Simulation summary

At the r²SCAN+rVV10 level, an N dangling bond (backed by two Si) near the interface of Si2N2O on Si(001) (4.7 Å into the amorphous Si2N2O from interface 2, total charge 0, reaction: N-H + H′2 → N-H′ + HH′) (remark: one path at one site in one model; not checked against measurements) shows a forward activation energy of 2.71 eV, a reverse barrier of 2.71 eV and an energy of the final state relative to the initial state of 0.00 eV. According to PBEsol, Mo(110) has a work function Φ of 4.72 eV.